Calculations on a neutral Cu-site vacancy in ScTiCu$_{4}$Al$_{2}$ (space group Fddd, #70) (32-atom cell, from the pure elements) with MS-PBEl (remark: doubtful: it includes the strain energy of another functional's geometry) yield an E$_{form}$ of 0.94 eV.